Q: What does r2SCAN+rVV10 give for one H2 molecule in organosilicate glass (SiCOH) with one methyl group to each Si (modelled as Si22C22O33H66) (at one cell's bottleneck, centred 1.74 Å from the nearest atom of the undisturbed glass, closest contact H to H 2.20 Å, at the transition state) (remark: the glass is a bond-switching model)?
A: The largest harmonic wavenumber of the guest species with the host immobilized is 4400 cm⁻¹, the 2nd highest harmonic vibrational wavenumber of the guest in the rigid glass is 400 cm⁻¹, the harmonic wavenumber ν̃ of the 3rd highest guest mode in a rigid glass matrix is 190 cm⁻¹, the 4th highest harmonic frequency from the guest-only partial Hessian is 160 cm⁻¹ and the 5th highest harmonic frequency from the guest-only partial Hessian is 140 cm⁻¹.

Task: estimate the r2SCAN+rVV10 on rescaled rev-vdW-DF2 geometries result for the S_Co defect 0.7 Å beneath the Si-terminated (111) surface of CoSi₂ (S shifts off the site during geometry optimization) (remark: the same calculation in rev-vdW-DF2 missed its lab check on pure metals; the thin clean slab is slightly more stable with its upper planes slid).
Answer: E_sub (S vs. H₂S(g) − H₂(g), Co vs. FM solid Co) 0.40 eV and E_segr from a like site at 3.8 Å depth to this site (negative if exothermic) -1.48 eV

Task: estimate the RPBE result for a carbon interstitial in hcp Co (P6₃/mmc, #194) (in the lowest-energy configuration along its migration path) (remark: this method missed its lab check).
Answer: relaxation volume 7.1 Å³

Task: estimate the r²SCAN result for the Σ29 (730)[001] symmetric tilt grain boundary in diamond-cubic Si.
Answer: site-to-nucleus distance of the largest interstitial site 2.58 angstrom

Task: estimate the rev-vdW-DF2 result for the O₂ adsorbate on Ir(111) precovered with ethylcyclopentadienyl at an areal density of 1.2 nm⁻² (A = 1.61 nm²).
Answer: minimum adsorbate–surface O–Ir distance 1.98 angstrom and O-O bond length of the adsorbed species 1.44 angstrom

Task: estimate the optB88-vdW//r2SCAN+rVV10 result for the reaction MoO2Br2 → MoO2Br2* (in which the surface's N-H bond parts) on (3 NH₂ + 1 NH₃) per 4 top Al atoms on AlN(0001) (supercell area of 1.00 nm²) (remark: r2SCAN+rVV10 missed its lab check on barriers; the polar slab has an unscreened field).
Answer: ETS relative to the separated reactants 0.02 eV

Q: What does HISS give for oxygen vacancy (V_O) close to the interface between amorphous Al₂O₃ and amorphous InGaZnO₄ (6.6 Å into the amorphous InGaZnO4 from interface 2, total charge +2, reaction: H in the O vacancy + H on a nearby anion → the vacancy + H2) (remark: one path at one site in one model; not checked against measurements)?
A: The barrier height for the reverse reaction is 0.96 eV.

Q: What does r2SCAN+rVV10 give for ZrO₂ with the monoclinic P21/c structure, Sc acceptors on 6.25% of the cation sublattice, O-site vacancies (1.56%) providing charge compensation (Zr₃₀Sc₂O₆₃ SQS supercell, one configuration, matched to the polar phase's (001) plane at -1% biaxial strain, own lowest-energy orientation) (remark: not checked against measurements)?
A: The relative energy (polar Pca2_1 film = 0) is -26.3 meV per formula unit.

Task: estimate the transition-state theory on ωB97M-V//PBE0-D3(BJ) result for the gas-phase reaction SnH3(NMe2) → SnH4 + MeN=CH2 (remark: not checked against measurements).
Answer: log10 k∞ (s⁻¹) at 200 °C -16.2, log10 k∞ (s⁻¹) at 300 °C -11.0 and log10 k∞ (s⁻¹) at 400 °C -7.4

Q: What does r2SCAN+rVV10 give for polar orthorhombic (Pca21) Hf₀.₅Zr₀.₅O₂ with Ca on 6.25% of the cation sites and compensating vacancies on 3.12% of the O sites ((001) film, -2% biaxial strain, one Hf₁₅Zr₁₅Ca₂O₆₂ SQS)?
A: The volume per cation site is 32.95 Å³, the average anion off-centering along the polar direction, relative to the fluorite sites is 0.274 angstrom and the (σxx + σyy)/2 with z along the plane normal, tensile positive is -9.2 GPa.

Task: estimate the PBEsol (partly with r2SCAN force constants) + T-matrix and Boltzmann transport result for nickel at the silicon position in 3C-CSi (F-43m, #216) (defect charge -1, spin moment 3 μB, concentration 1·10²⁰ cm⁻³, neglecting scattering by free electrons and holes) (remark: the same calculation in r2SCAN missed its lab check on dopants that give free carriers; the defect's scattering is probably a little low; leaves out scattering by the defect's spin or reorientation; may not be converged in the phonon mesh; from a small supercell, whose images affect the defect strongly).
Answer: LTC at 300 K with the defect modelled solely by changes in interatomic force constants 324 W m-1 K-1

Q: What does HSE06 give for oxygen interstitial close to the amorphous Al₂O₃/amorphous InGa₃Zn₂O₈ interface (1.6 Å inside a-InGa₃Zn₂O₈ from interface 2, coordinated by 1 O (q = +2) or by 2 Ga and 1 Zn (q = -2), EF = EV of a-InGa₃Zn₂O₈, O₂ molecule reference) (remark: one site in one model; includes a wider rearrangement of the stack; not checked against measurements)?
A: The E_f (q = -1) is 3.07 eV and the E_f (q = -2) is 4.32 eV.

Q: What does transition-state theory on optB88-vdW//r2SCAN+rVV10 (no better than guessing on published processes) give for the initial uptake of (cyclopentadienyl)tris(dimethylamido)hafnium after the inhibitor trimethoxy(propyl)silane (100 Pa; a layer with a one-molecule gap in each cell wherever it stays) on Cu(111) (clean) vs. a-HfO₂ (6.7 OH nm⁻²) (partial pressure of the precursor: 10 Pa) (remark: r2SCAN+rVV10 missed its lab check on sticking probabilities; first steps on ideal surfaces, not a film's selectivity; one patch of a glass that a learned potential made; this approach missed its lab check on selectivity)?
A: The log10(R_Cu(111)/R_HfO₂) for uptake at 150 °C is 12.4.

Task: estimate the DD-PBE0 result for F on O's site in amorphous In-Ga-Zn oxide (In:Ga:Zn = 2:1:2) (at an O site originally bonded to Ga at 1.82 Å, In at 2.17 Å, In at 2.27 Å, In at 2.31 Å, Fermi level at the conduction band minimum, against ½F2 and ½O2) (remark: a learned potential made the glass; not checked against measurements; one site in one model).
Answer: E_f (q = +1) -0.21 eV

Task: estimate the transition-state theory on rev-vdW-DF2//r2SCAN+rVV10 result for bis(cyclopentadienyl)dihydridomolybdenum adsorbed on a full inhibitor layer of bis(dimethylamino)dimethylsilane (bound by SiMe2(NMe2)2 + H* → SiC4H12N* + C2H7N; 2.1 per nm²), less one molecule per cell, on amorphous SiO2 with 4.1 OH per nm² (1.45 nm² cell) (remark: not checked against measurements; one patch of a glass that a learned potential made; the reference layer relaxed to a lower form; the slab has a lower form; with estimated vibrations).
Answer: Arrhenius activation energy of molecular desorption at 250 °C 0.57 eV, log10 of the rate constant for non-dissociative desorption in s⁻¹ at 150 °C 10.2, log10 of the rate constant for non-dissociative desorption in s⁻¹ at 250 °C 11.6 and log10 of the rate constant for non-dissociative desorption in s⁻¹ at 350 °C 12.4

Task: estimate the PBEsol (partly with r2SCAN force constants) + T-matrix and Boltzmann transport result for tantalum at the indium position in rhombohedral GaInO₄Zn (R3m, #160) (ordered approximant, 1e20 defects/cc, each with charge +2, excl. free-carrier scattering, directional avg.) (remark: the same calculation in r2SCAN missed its lab check on dopants that give free carriers; the defect's scattering is probably a little low; the real, disordered material conducts heat much less well).
Answer: LTC at 300 K with the defect modelled solely by changes in interatomic force constants 19.5 W m-1 K-1